Calculated properties

When the initial uptake of HfCl4 after the inhibitor benzaldehyde (100 Pa; a layer with a one-molecule gap in each cell wherever it stays) on clean Ru(0001) surface versus an a-HfO2 surface with 6.7 OH groups per nm² (precursor gas at 10 Pa) is calculated with transition-state theory on optB88-vdW//r²SCAN+rVV10 (no better than guessing on published processes) (remark: r2SCAN+rVV10 missed its lab check on sticking probabilities; first steps on ideal surfaces, not a film's selectivity; one patch of a glass that a learned potential made; the limits are for a further step that takes 1 s or no time; this approach missed its lab check on selectivity; uptake on HfO2 may be too high; uptake on Ru(0001) may be too high), the lower bound on the base-10 logarithm of the uptake rate on Ru(0001) relative to HfO2 at 350 °C is -3.4 and the maximum log10 ratio of uptake rates, Ru(0001) over HfO2, at 350 °C (upper bound) is -0.1.